Computed values

non-crystalline Ga-Zn oxide of metal composition Ga:Zn = 1:2, Zn atom (bonded to 4 O; 3.84 Å from the defect) at interstitial H (charge -1; as a hydroxyl; nearest metals Zn at 2.2 Å, Zn at 2.4 Å, Zn at 2.5 Å, Zn at 2.6 Å and Zn at 2.7 Å)
functional: r2SCAN
remark: not checked against measurements; a learned potential made the glass; metals trap two of the electrons, and in HSE06 such forms are almost never as stable as charge +1; includes a lasting rearrangement of the glass; without the cell's charged background, about 0.2 eV higher per unit of positive charge; with the core hole its sign may differ
initial-state Zn 1s core-level binding energy shift relative to the Zn average in the defect-free film: -0.33 eV
Zn 1s binding energy shift without final-state effects, relative to the same atom in the absence of the defect: -0.42 eV